* Ba₃Ca₃CuSb₂ (space group P6̄2m): r2SCAN meta-GGA crystallographic density Dx 4.27 g/cm³, E_hull (compound itself excluded from the hull) 60 meV atom⁻¹, E_coh 3.10 eV per atom, density of states at the Fermi level 0.49 per eV per atom
* Sc₂GaAlTe₆ (space group P2₁/m): r2SCAN meta-GGA crystallographic density Dx 4.83 g/cm³, E_hull (compound itself excluded from the hull) -11 meV atom⁻¹, E_coh 3.79 eV per atom
* Ra₂CeOsO₆ (space group R3̄m): r2SCAN meta-GGA crystallographic density Dx 8.92 g/cm³, E_hull (compound itself excluded from the hull) 30 meV atom⁻¹, E_coh 5.84 eV per atom
* CrNbN (space group P4/nmm): r2SCAN meta-GGA crystallographic density Dx 7.78 g/cm³, E_hull (compound itself excluded from the hull) 70 meV atom⁻¹, E_coh 5.73 eV per atom, density of states at the Fermi level 0.41 per eV per atom
* Sr2YRuO6 (space group P21/c): r2SCAN meta-GGA crystallographic density Dx 5.60 g/cm³, E_hull (compound itself excluded from the hull) -25 meV atom⁻¹, E_coh 5.84 eV per atom
* KLi₈CuCo₅Si₅O₂₀ (space group Pc): r²SCAN+U crystallographic density Dx 3.45 g/cm³, E_hull (compound itself excluded from the hull) 36 meV atom⁻¹
* Zn₂P₃N₆ (space group I4̄3m): r2SCAN meta-GGA crystallographic density Dx 3.97 g/cm³, E_hull (compound itself excluded from the hull) 56 meV atom⁻¹, E_coh 4.29 eV per atom
* BaAl₂Se₄ (space group I4̄): r²SCAN+rVV10 crystallographic density Dx 4.11 g/cm³, E_hull (compound itself excluded from the hull) 72 meV atom⁻¹, E_coh 4.38 eV per atom; vs lab value: BaAl2Se4 (P4/nnc): density = 4.18 g/cm³ (directly measured density)
* Ag₃SO₄ (space group Fm3̄m): r2SCAN meta-GGA crystallographic density Dx 6.33 g/cm³, E_coh 3.77 eV per atom
* La₂Th (space group P3̄m1): r²SCAN+rVV10 crystallographic density Dx 8.25 g/cm³, E_hull (compound itself excluded from the hull) 19 meV atom⁻¹, E_coh 4.92 eV per atom, density of states at the Fermi level 1.54 per eV per atom
* Ca₃Ga₂As₂S₂ (space group R3̄m): r2SCAN meta-GGA crystallographic density Dx 3.80 g/cm³, E_hull (compound itself excluded from the hull) 1 meV atom⁻¹, E_coh 4.14 eV per atom
* BaMgTe₂ (space group Fdd2): r²SCAN+rVV10 crystallographic density Dx 4.63 g/cm³, E_coh 3.76 eV per atom
* ordered PdSb₁.₇₅P₀.₂₅ (space group R3): r2SCAN meta-GGA crystallographic density Dx 8.14 g/cm³, E_hull (compound itself excluded from the hull) 56 meV atom⁻¹, E_coh 3.44 eV per atom, density of states at the Fermi level 0.29 per eV per atom
* LiInN (space group P6₃/mmc): r2SCAN meta-GGA crystallographic density Dx 5.68 g/cm³, E_hull (compound itself excluded from the hull) -35 meV atom⁻¹, E_coh 3.28 eV per atom
* Ti9C7Bi2 (space group P-3m1): r2SCAN meta-GGA crystallographic density Dx 6.83 g/cm³, E_coh 6.35 eV per atom, density of states at the Fermi level 0.43 per eV per atom
* TiVB₃ (space group Cmcm): r2SCAN meta-GGA crystallographic density Dx 5.02 g/cm³, E_hull (compound itself excluded from the hull) 21 meV atom⁻¹, E_coh 6.58 eV per atom, density of states at the Fermi level 0.15 per eV per atom
* HgMoO₄ (space group C2/c): r²SCAN+D4 crystallographic density Dx 7.35 g/cm³, E_hull (compound itself excluded from the hull) -66 meV atom⁻¹
* WO₂ (space group Pbcn): r²SCAN+U crystallographic density Dx 10.26 g/cm³; vs lab value: WO2 (MoO2 type, monoclinic, P21/c): density = 10.82 g/cm³ (X-ray)
* KBC₆H₂ (space group C2/m): r2SCAN meta-GGA crystallographic density Dx 1.46 g/cm³, E_hull (compound itself excluded from the hull) 106 meV atom⁻¹, E_coh 5.83 eV per atom
* ScTiRu4AlSi (space group P4/mmm): r2SCAN meta-GGA crystallographic density Dx 8.22 g/cm³, E_hull (compound itself excluded from the hull) 33 meV atom⁻¹, E_coh 6.03 eV per atom, density of states at the Fermi level 0.81 per eV per atom
* RbZn4SbTe3O16 (space group P2/m): r2SCAN meta-GGA crystallographic density Dx 5.45 g/cm³, E_coh 3.82 eV per atom
* Ac2SeS (space group R-3m): r2SCAN meta-GGA crystallographic density Dx 7.83 g/cm³, E_coh 5.36 eV per atom, density of states at the Fermi level 0.438 per eV per atom
* tetragonal PbVO₃: r²SCAN+rVV10 crystallographic density Dx 7.71 g/cm³, E_hull (compound itself excluded from the hull) 19 meV atom⁻¹, E_coh 5.49 eV per atom
* CaY₂S₂F₄ (space group I4/mmm): r2SCAN meta-GGA crystallographic density Dx 4.33 g/cm³, E_hull (compound itself excluded from the hull) 8 meV atom⁻¹, E_coh 5.83 eV per atom